compound  system  functional  remark  result
α-cristobalite SiO2(101) with 4.9 single silanols per nm²  band of the bend of OH bonded to Si (the 2nd highest in wavenumber of 3 such; one mode per cell) at the reacting site after the step O-H* + HfCp(NMe2)3 → O-Hf(C5H5)(NMe2)2* + HNMe2, 1.6 nm² cell  rev-vdW-DF2  such values missed their lab check in r2SCAN+rVV10; the product may have lower forms  harmonic wavenumber 1035 cm-1
monoclinic hafnium(IV) oxide  Mg$_{Hf}$-N$_{O}$, charge +2, at a 3-fold site of O, C1 symmetry, local vibrational mode: the highest of 2, mainly a stretch of O-N  HSE06 at r²SCAN's lattice  its lab check passed, but had no case like this  harmonic wavenumber 1264 cm-1
otherwise H-covered Si(001)-2×1  band of the Si-H stretch of SiH2 bonded to Cl and Ge (2 modes per cell) at the reacting site after the step SiH2Cl2(g) → SiH2Cl* + Cl* (at neighbouring atoms of two dimers in one row (bare Ge and bare Ge)), 2.4 nm² cell  rev-vdW-DF2  the product may have lower forms  harmonic wavenumber (intensity-weighted mean) 2123 cm-1
hydroxylated α-Al2O3(0001), with 15.3 bridging OH per nm²  band of the umbrella of CH3 bonded to O (mixed with the C-C stretch of CH bonded to two C; one mode per cell) at the reacting site after the step O-H* + Hf(MeCp)2Me(OMe) → O-Hf(MeCp)2(OMe)* + CH4, 1.4 nm² cell  r²SCAN+rVV10  such values missed their lab check in r2SCAN+rVV10; the product may have lower forms  harmonic wavenumber 1460 cm-1
GaN(0001), with OH on three in four of the top Ga atoms and H2O on the rest  band of the O-H stretch of hydrogen-bonded OH2 bonded to Ga (the 2nd highest in wavenumber of 5 such; one mode per cell), 1.0 nm² cell  rev-vdW-DF2  the slab has an unscreened polarization field  harmonic wavenumber 2835 cm-1
gaseous BFBr  name: bromofluoroboron  ωB97X-D3(BJ)  -  harmonic wavenumber (mode 1 of 3 in ascending order) 320 cm-1; harmonic wavenumber (mode 2 of 3 in ascending order) 687 cm-1; harmonic wavenumber (mode 3 of 3 in ascending order) 1337 cm-1
hydrogen-terminated 4H-SiC(000$\bar{1}$) surface with bilayer-high steps  band of the antisymmetric deformation of SiH3 bonded to Si (2 modes per cell) at the reacting site after the step SiH2(g) + H* → SiH3* (at a surface Si atom at a step's edge; with very narrow terraces), 2.6 nm² supercell  r²SCAN+rVV10  the product may have lower forms  harmonic wavenumber (intensity-weighted mean) 948 cm-1; harmonic wavenumber with D in place of H 679 cm-1
Ge(100)-(2×1), with one OH and one H on each dimer, and every OH on the same side of the row  band of the umbrella of CH3 bonded to Si (3 modes per cell) at the reacting site after the step O-H* + SiMe3(NMe2) → O-SiMe3* + HNMe2, 1.3 nm² cell  rev-vdW-DF2  the product may have lower forms  harmonic wavenumber (intensity-weighted mean) 1237 cm-1
β-Si$_3$N$_4$(0001) surface terminated with 6.0 NH$_2$ and 6.0 NH per nm²  band of the rock of CH3 bonded to N (mixed with the antisymmetric deformation of CH3 bonded to N; the highest in wavenumber of 3 such; 2 modes per cell) at the reacting site after the step N-H* + SiMe2(NMe2)2 → N-SiMe(NMe2)2* + CH4, 1.5 nm² supercell  r²SCAN+rVV10  such values missed their lab check in r2SCAN+rVV10; the product may have lower forms  harmonic wavenumber (intensity-weighted mean) 1302 cm-1
(10$\bar{1}$0) surface of AlN with one NH$_2$ group bonded to each outermost aluminum and one hydrogen atom to each outermost nitrogen  band of the N-C stretch of CH2 bonded to C and N (mixed with the N-C stretch of CH3 bonded to N; skeletal bend at Hf bonded to five N; one mode per cell) at the reacting site after the step N-H* + Hf(NEtMe)4 → N-Hf(NEtMe)3* + HNEtMe, 0.9 nm² supercell  r²SCAN+rVV10  noisy force constants; the product may have lower forms  harmonic wavenumber 1168 cm-1